[r2SCAN] Ti (P6₃/mmc), under [21̄1̄0] uniaxial tensile stress (remark: in r2SCAN the structure is unstable, or nearly so, even before it's strained): shortest interatomic distance d(Ti–Ti) at the highest stress for pairs that were neighbours before straining = 2.84 angstrom, length of the longest original Ti–Ti bond at the stress maximum = 3.12 angstrom